crystal  symmetry  system  theory  result
Ge2Ga2Te5  R3m  -  rev-vdW-DF2  mass per unit volume 6.231 g cm⁻³; average nearest-neighbor distance ⟨dNN⟩ 2.810 Å; unit cell dimension a 4.095 Å; unit cell dimension c 50.78 Å; average nearest-neighbor distance at the 6-coordinate Ga site 2.887 Å
WSTe  R3m  ordering with R3m symmetry, 55% of pairs unlike  PBE+D3(BJ)  mass per unit volume 8.832 g cm⁻³; average nearest-neighbor distance ⟨dNN⟩ 2.515 Å; unit cell dimension a 6.620 Å; unit cell dimension c 20.42 Å